Task: estimate the PBEsol, with HSE06's band energies result for K3Au3Sb2 (R-3m) (carriers: electrons).
Answer: electron mobility along the highest-mobility axis (full matrix elements) 320 cm² V⁻¹ s⁻¹, μn in the basal plane of a hexagonal, trigonal or tetragonal structure 320 cm² V⁻¹ s⁻¹, μe ∥ c in a uniaxial crystal 22 cm² V⁻¹ s⁻¹, electron mobility weighted by the density-of-states effective mass to the power 3/2 69 cm² V⁻¹ s⁻¹, electron momentum scattering time 28 fs and abs(S) at ne = 10¹⁸ cm⁻³ (same model) 370 μV K⁻¹

Task: estimate the PBEsol, with HSE06's band energies result for SrZn2P2 (P-3m1, trigonal) (carriers: both).
Answer: electron mobility along the highest-mobility axis (full matrix elements) 180 cm² V⁻¹ s⁻¹, μn in the basal plane of a hexagonal, trigonal or tetragonal structure 180 cm² V⁻¹ s⁻¹, μe ∥ c in a uniaxial crystal 38 cm² V⁻¹ s⁻¹, electron mobility weighted by the density-of-states effective mass to the power 3/2 170 cm² V⁻¹ s⁻¹, electron momentum scattering time 25 fs and abs(S) at ne = 10¹⁸ cm⁻³ (same model) 470 μV K⁻¹

Q: What does PBEsol, with HSE06's band energies give for beta-GaSe (P63/mmc) (carriers: electrons)?
A: The electron mobility along the highest-mobility axis (full matrix elements) is 490 cm² V⁻¹ s⁻¹, the electron mobility μe parallel to the basal plane is 490 cm² V⁻¹ s⁻¹, the μe ∥ c in a uniaxial crystal is 420 cm² V⁻¹ s⁻¹, the electron mobility weighted by the density-of-states effective mass to the power 3/2 is 62 cm² V⁻¹ s⁻¹, the electron momentum scattering time is 71 fs and the abs(S) at ne = 10¹⁸ cm⁻³ (same model) is 280 μV K⁻¹.